Simulation summary

r²SCAN on r²SCAN+rVV10 geometries predicts that a Cl atom (bonded to B, and to Cu of the surface) of intact adsorbed BCl2 on clean (111) surface of copper (θ = 1.14 nm⁻²) has a Bader effective charge of chlorine in the ground state of -0.69 e, a Bader atomic charge q(Cl) in the core-hole final state, hole charge counted of -0.08 e and a core-hole-induced increase in the adsorbate's Bader electron count (overestimates CT) of 0.66.
r²SCAN on r²SCAN+rVV10 geometries predicts that a Cl atom (bonded to Si of the surface) of reacted SiCl4 (split into Cl3Si (on Ni and Si) and Cl (on Si)) on clean NiSi(010) (Pnma setting, b the shortest axis) (θ = 0.89 nm⁻²) (remark: the thin slab distorts; the surface is metastable, as it has a lower form; other products may be lower) has a Bader effective charge of chlorine in the ground state of -0.76 e, a Bader atomic charge q(Cl) in the core-hole final state, hole charge counted of -0.08 e and a core-hole-induced increase in the adsorbate's Bader electron count (overestimates CT) of 0.40.
r²SCAN on r²SCAN+rVV10 geometries predicts that a Cl atom (bonded to 3 Ru of the surface) of the adsorbed product of the step BCl3 → BCl2* + Cl* on clean (0001) surface of ruthenium (θ = 0.99 nm⁻²) (remark: the product may have lower forms) has a Bader effective charge of chlorine in the ground state of -0.45 e, a Bader atomic charge q(Cl) in the core-hole final state, hole charge counted of -0.02 e and a core-hole-induced increase in the adsorbate's Bader electron count (overestimates CT) of 0.64.
r²SCAN on r²SCAN+rVV10 geometries predicts that a Cl atom (bonded to H, and to W of the surface) of intact adsorbed HCl on clean (110) surface of tungsten (θ = 0.88 nm⁻²) (remark: at best metastable, as a reacted form is lower) has a Bader effective charge of chlorine in the ground state of -0.36 e, a Bader atomic charge q(Cl) in the core-hole final state, hole charge counted of 0.04 e and a core-hole-induced increase in the adsorbate's Bader electron count (overestimates CT) of 0.63.
r²SCAN on r²SCAN+rVV10 geometries gives a Cl atom (bonded to Ti; one of 2 alike) of intact adsorbed TiCl4 on Mo(110) surface with a 1/2 ML (2×1) oxygen overlayer in threefold sites (θ = 0.89 nm⁻²) (remark: partly dissociated, with a bond stretched by over 18%; at best metastable, as a reacted form is lower) a Bader effective charge of chlorine in the ground state of -0.51 e, a Bader atomic charge q(Cl) in the core-hole final state, hole charge counted of 0.04 e and a core-hole-induced increase in the adsorbate's Bader electron count (overestimates CT) of 0.75.
r²SCAN on r²SCAN+rVV10 geometries predicts that a Cl atom (in Cl2Zr; bonded to Zr; accepting an H bond from O) of the adsorbed product of the step O-H* + O-ZrCl3* → (O)2ZrCl2* + HCl (earlier: ZrCl4 binds at O-H and loses Cl as HCl) on hydroxylated α-Al2O3(0001) surface with 15.3 bridging OH groups per nm² (θ = 0.73 nm⁻²) (remark: the product may have lower forms) has a Bader effective charge of chlorine in the ground state of -0.73 e, a Bader atomic charge q(Cl) in the core-hole final state, hole charge counted of 0.04 e and a core-hole-induced increase in the adsorbate's Bader electron count (overestimates CT) of 0.23.
r²SCAN on r²SCAN+rVV10 geometries gives a Cl atom (in AlClHO; bonded to Al) of the adsorbed product of the step O-AlCl2* + H2O → O-AlCl(OH)* + HCl (earlier: AlCl3 monomer binds at O-H and loses Cl as HCl) on InGaZnO4 (amorphous, 6.9 surface OH per nm²) (θ = 0.86 nm⁻²) (remark: one small patch, and a learned potential made the glass; the surface is metastable, as it has a lower form; the product may have lower forms) a Bader effective charge of chlorine in the ground state of -0.83 e, a Bader atomic charge q(Cl) in the core-hole final state, hole charge counted of 0.04 e and a core-hole-induced increase in the adsorbate's Bader electron count (overestimates CT) of 0.14.
r²SCAN on r²SCAN+rVV10 geometries predicts that a Cl atom (in Cl3Zr; bonded to Zr, and to Hf of the surface; one of 2 alike) of reacted ZrCl4 (split into Cl3Zr (on Hf and O) and Cl (on Hf)) on hydroxylated monoclinic HfO2(-111), with 2.3 terminal OH and 2.3 bridging OH per nm² (coverage 0.76 per nm²) (remark: other products may be lower) has a Bader effective charge of chlorine in the ground state of -0.67 e, a Bader atomic charge q(Cl) in the core-hole final state, hole charge counted of 0.04 e, a core-hole-induced increase in the adsorbate's Bader electron count (overestimates CT) of 0.23 and a range of initial-state Cl 2p3/2 core-level shifts among like atoms (max − min) of 0.19 eV.
r²SCAN on r²SCAN+rVV10 geometries gives a Cl atom (in Cl4Ta; bonded to Ta) of the adsorbed product of the step TaCl5 → TaCl4* + Cl* on clean (111) surface of iridium (θ = 0.98 nm⁻²) (remark: the product may have lower forms) a Bader effective charge of chlorine in the ground state of -0.54 e, a Bader atomic charge q(Cl) in the core-hole final state, hole charge counted of 0.04 e and a core-hole-induced increase in the adsorbate's Bader electron count (overestimates CT) of 0.76.
r²SCAN predicts that an added Cl atom (bonded to 2 W at 2.44 to 2.50 Å and 1 Zr at 2.49 Å; 1.5 Å into the orthorhombic Hf0.5Zr0.5O2 from the electrode's outer plane that the polarization points towards) at Cl on O's site (1.5 Å into the orthorhombic Hf0.5Zr0.5O2 from the electrode's outer plane that the polarization points towards) in a stack of o-phase Hf0.5Zr0.5O2 with W(001) top and bottom electrodes and 6.0 added O per nm² (remark: one small model of the interface; the stack has a lower, rebuilt form; includes a wider rearrangement of the stack) has a Bader atomic charge QB(Cl) in the electronic ground state of -0.72 e and a change in the atom's electron count on creating its core hole, for bands within about 1 eV of the Fermi level of 0.00.
r²SCAN on r²SCAN+rVV10 geometries gives a Cl atom (in ClMoO2; bonded to Mo, and to Ti of the surface) of reacted MoO2Cl2 (split into ClMoO2 (on Si and Ti) and Cl (on Ti)) on bare C54-TiSi2(001) (coverage 0.64 per nm²) (remark: the thin slab distorts; the surface is metastable, as it has a lower form; other products may be lower) a Bader effective charge of chlorine in the ground state of -0.65 e, a Bader atomic charge q(Cl) in the core-hole final state, hole charge counted of -0.07 e and a core-hole-induced increase in the adsorbate's Bader electron count (overestimates CT) of 0.63.
r²SCAN on r²SCAN+rVV10 geometries predicts that a Cl atom (in Cl3H2HfO3Si; bonded to Hf; one of 3 alike) of the adsorbed product of the step Si-O-H* + HfCl4 → Si-O-HfCl3* + HCl (earlier: SiCl4 binds at O-H and loses Cl as HCl, then H2O replaces the grafted group's Cl with OH, releasing HCl (three times)) on hydroxylated α-cristobalite SiO2(101) (single silanols, 4.9 OH/nm²) (θ = 0.61 nm⁻²) (remark: the product may have lower forms) has a Bader effective charge of chlorine in the ground state of -0.64 e, a Bader atomic charge q(Cl) in the core-hole final state, hole charge counted of 0.09 e, a core-hole-induced increase in the adsorbate's Bader electron count (overestimates CT) of 0.08 and a range of initial-state Cl 2p3/2 core-level shifts among like atoms (max − min) of 0.34 eV.
r²SCAN on r²SCAN+rVV10 geometries gives a Cl atom (bonded to Si) of intact adsorbed Si2Cl6 on clean (100) surface of TiN (θ = 0.86 nm⁻²) (remark: partly dissociated, with a bond stretched by over 18%; a charge-transfer final state, so the main line may lie higher) a Bader atomic charge q(Cl) in the core-hole final state, hole charge counted of -0.05 e and a core-hole-induced increase in the adsorbate's Bader electron count (overestimates CT) of 0.64.
r²SCAN on r²SCAN+rVV10 geometries gives a Cl atom (bonded to Zr) of intact adsorbed ZrCl4 on β-Si3N4(0001) with 6.0 NH2 and 6.0 NH per nm² (coverage 0.67 per nm²) a Bader effective charge of chlorine in the ground state of -0.61 e.
r²SCAN on r²SCAN+rVV10 geometries predicts that a Cl atom (bonded to 3 Pt of the surface) of reacted SiMe3Cl (split into C3H9Si (on Pt) and Cl (on Pt)) on clean (111) surface of platinum (θ = 0.94 nm⁻²) (remark: other products may be lower) has a Bader effective charge of chlorine in the ground state of -0.33 e, a Bader atomic charge q(Cl) in the core-hole final state, hole charge counted of 0.02 e and a core-hole-induced increase in the adsorbate's Bader electron count (overestimates CT) of 0.67.
r²SCAN on r²SCAN+rVV10 geometries gives a Cl atom (bonded to P; one of 3 alike) of intact adsorbed PCl3 on unpassivated silicon (100) in the p(2×2) tilted-dimer structure (θ = 0.85 nm⁻²) (remark: at best metastable, as a reacted form is lower; less sure, as electrons probably drifted into a level that the hole pulls down) a Bader atomic charge q(Cl) in the core-hole final state, hole charge counted of 0.06 e and a core-hole-induced increase in the adsorbate's Bader electron count (overestimates CT) of 0.50.
r²SCAN on r²SCAN+rVV10 geometries gives a Cl atom (bonded to Al) of gaseous chlorodiethylaluminium (AlEt2Cl) (isolated molecule) a Bader effective charge of chlorine in the ground state of -0.82 e and a Bader atomic charge q(Cl) in the core-hole final state, hole charge counted of 0.02 e.
r²SCAN gives Cl at a vacancy trap on the Ru sublattice of Ru2Al3 (space group No. 139) (Cl with 4 Ru and 5 Al neighbors, one Al leaving its site to form the antisite Al_Ru) a q_Bader(Cl) of -0.70 e and a V_Bader(Cl) of 14.6 Å3.
r²SCAN on r²SCAN+rVV10 geometries gives a Cl atom (bonded to Al; one of 2 alike) of gaseous dichloro(methyl)aluminium (AlMeCl2) (gas phase, single molecule) a Bader effective charge of chlorine in the ground state of -0.81 e and a Bader atomic charge q(Cl) in the core-hole final state, hole charge counted of 0.04 e.
r²SCAN on r²SCAN+rVV10 geometries gives a Cl atom (in Cl4Mo; bonded to Mo, and to 2 Co of the surface) of reacted MoCl5 (split into Cl4Mo (on Co) and Cl (on Co)) on clean (0001) surface of cobalt (θ = 1.19 nm⁻²) (remark: other products may be lower) a Bader effective charge of chlorine in the ground state of -0.56 e, a Bader atomic charge q(Cl) in the core-hole final state, hole charge counted of -0.04 e and a core-hole-induced increase in the adsorbate's Bader electron count (overestimates CT) of 0.69.
r²SCAN on r²SCAN+rVV10 geometries predicts that a Cl atom (bonded to Al of the surface) of reacted SiH2Cl2 (split into ClH2Si (on Al and N) and Cl (on Al)) on bare AlN(10-10) (coverage 1.08 per nm²) (remark: other products may be lower) has a Bader effective charge of chlorine in the ground state of -0.80 e, a Bader atomic charge q(Cl) in the core-hole final state, hole charge counted of -0.02 e and a core-hole-induced increase in the adsorbate's Bader electron count (overestimates CT) of 0.17.
r²SCAN on r²SCAN+rVV10 geometries predicts that a Cl atom (in Cl3Hf; bonded to Hf, and to La of the surface; accepting 2 H bonds from O; one of 2 alike) of the adsorbed product of the step O-H* + HfCl4 → O-HfCl3* + HCl on hydroxylated hexagonal La2O3(0001), with 10.0 OH per nm² (coverage 0.83 per nm²) (remark: one of several forms of this termination; the surface is metastable, as it has a lower form; the product may have lower forms) has a Bader effective charge of chlorine in the ground state of -0.73 e and a range of initial-state Cl 2p3/2 core-level shifts among like atoms (max − min) of 0.17 eV.
r²SCAN on r²SCAN+rVV10 geometries gives a Cl atom (in AlCl2; bonded to Al, and to Zr of the surface) of reacted AlCl3 (split into AlCl2 (on O and Zr) and Cl (on Zr)) on clean (-111)-oriented monoclinic ZrO2 surface (θ = 0.75 nm⁻²) (remark: other products may be lower) a Bader effective charge of chlorine in the ground state of -0.79 e, a Bader atomic charge q(Cl) in the core-hole final state, hole charge counted of -0.01 e and a core-hole-induced increase in the adsorbate's Bader electron count (overestimates CT) of 0.18.